First-principles data

r2SCAN+rVV10 predicts that triclinic C10H10Cl10Cu3N2 (#2) has a number of electrons in occupied 2p states per N atom of 3.0, an occupied N 2p band centre relative to the VBM of -6.91 eV, a number of electrons in occupied 1s states per H atom of 0.6, an occupied H 1s band centre relative to the VBM of -6.65 eV, a number of electrons in occupied 3d states per Cu atom of 9.4 and an occupied Cu 3d band centre relative to the VBM of -2.00 eV.
r2SCAN+rVV10 predicts that triclinic C22H32N6O6 (#2) has an electron density-of-states effective mass of 11 mₑ, a conduction-band effective DOS at 300 K of 8.9e+20 cm⁻³, a gap to the next-higher conduction band of 0.00 eV, a hole effective mass of 14 mₑ, a density of states effective mass of holes of 11 mₑ and a N_v at 300 K of 9e+20 cm⁻³.